transition-state theory on r²SCAN+rVV10 gives the reaction Hf(NMe2)4 → Hf(NMe2)3* + NMe2* (Hf(NMe2)4 = tetrakis(dimethylamido)hafnium) at a full inhibitor layer of ethanol (bound by EtOH → C2H5O* + ½ H2; 5.7 per nm²) on bare ruthenium(0001) (1.57 nm² cell, gas at 10 Pa) (remark: not checked against measurements; from a constrained structure, not a true saddle; the inhibitors move aside, over an unknown barrier; with estimated vibrations) a log10 of the forward prefactor in s⁻¹ at 250 °C, with the adsorbed state as the initial state of 8.6 and a log10 of the rate constant from the adsorbed state in s⁻¹ at 250 °C of -15.4.
transition-state theory on r²SCAN+rVV10 gives the reaction O-[C6H15Si]* + MoO2Cl2 → O-MoOCl2(O[C6H15Si])* at a full inhibitor layer of butyl(dimethylamino)dimethylsilane (bound by SiMe2(nBu)(NMe2) + H* → SiC6H15* + C2H7N; 2.1 per nm²), less one molecule per cell, on amorphous SiO2 with 4.1 OH/nm² (1.45 nm² cell, gas at 10 Pa) (remark: not checked against measurements; an unconfirmed saddle; one patch of a glass that a learned potential made; the slab has a lower form; with estimated vibrations) a log10 of the forward prefactor in s⁻¹ at 400 °C, with the adsorbed state as the initial state of 11.8 and a log10 of the rate constant from the adsorbed state in s⁻¹ at 400 °C of 1.0.
transition-state theory on r²SCAN+rVV10 predicts that the reaction Ru(tmm)(CO)3 → RuC7H6O3(NH2)* (in which the surface's Si-N bond parts, with what it took from the surface in brackets; Ru(tmm)(CO)3 = tricarbonyl(trimethylenemethane)ruthenium) on amorphous Si3N4 surface with 4.3 NH2 nm⁻² and 4.3 NH nm⁻² (1.16 nm² cell, gas at 10 Pa) (remark: this method missed its lab check on sticking probabilities; its edge-sharing tetrahedra may be unusually reactive; one patch of a glass that a learned potential made; the slab has a lower form; with estimated vibrations) has a log10 of the forward prefactor in s⁻¹ at 250 °C, with the adsorbed state as the initial state of 10.8 and a log10 of the rate constant from the adsorbed state in s⁻¹ at 250 °C of -5.0.
transition-state theory on r²SCAN+rVV10 predicts that the reaction [C11H19O2]* + HfCp(NMe2)3 → NMe2* + [C11H19O2]Hf(C5H5)(NMe2)2* (HfCp(NMe2)3 = (cyclopentadienyl)tris(dimethylamido)hafnium) at a full inhibitor layer of 2,2,6,6-tetramethyl-3,5-heptanedione (enol) (bound by Hthd → C11H19O2* + ½ H2; 1.3 per nm²) on bare tungsten(110) (1.48 nm² cell, gas at 10 Pa) (remark: not checked against measurements; from a constrained structure, not a true saddle; with estimated vibrations) has a log10 of the forward prefactor in s⁻¹ at 250 °C, with the adsorbed state as the initial state of 8.2 and a log10 of the rate constant from the adsorbed state in s⁻¹ at 250 °C of -49.0.